At the r2SCAN+rVV10 level, vacancy-compensated Hf-doped rocksalt AlN (Hf on 18.8% and vacancies on 6.25% of all cation sites) (unstressed, disorder represented by a single Al₃₆Hf₉N₄₈ quasirandom cell) shows an effective coordination number of aluminum of 5.7, a mean Al bond length of 2.039 Å, an effective coordination number of hafnium of 5.7, a mean Hf bond length of 2.136 Å, an effective coordination number of nitrogen of 5.4 and a mean N bond length of 2.058 Å.
According to r2SCAN+rVV10, rock salt Al0.75Sc0.25N with Y on 16.7% of the cation sites (stress-free, one quasi-random Al28Sc12Y8N48 cell) has an effective coordination number of aluminum of 5.5, a mean Al bond length of 2.079 Å, an effective coordination number of scandium of 5.8, a mean Sc bond length of 2.198 Å, an effective coordination number of yttrium of 5.8 and a mean Y bond length of 2.293 Å.